Within r2SCAN+rVV10, a freestanding (1̄11)-oriented monoclinic HfO₂ (P21/c) thin film with a thickness of 5 cation layers (with 1 adsorbed HCl per face in a 44 Å² surface unit cell) (remark: not checked against measurements) is found to have an average bond length of surface Cl bonded to 1 cation of 2.57 Å, a ⟨q_Bader⟩ for surface Cl coordinated by 1 cation of -0.73 e, a mean d(M–O_3c) at the surface of 2.11 Å, an average Bader charge of 3-fold coordinated surface O of -1.31 e, a mean d(M–O_4c) at the surface of 2.17 Å and an average Bader charge of 4-fold coordinated surface O of -1.34 e.